DFT results

crystal & symmetry & method & result \\
\hline
Ti2CuSn & P4/mmm & DFT-HSE06 & volume per atom 16.5 Å^3/atom \\
NaCd$_{2}$GaSe$_{2}$S$_{2}$ & No. 42 & PET-MAD-S 1.6 (machine-learned potential) & E$_{form}$ -0.93 eV per atom \\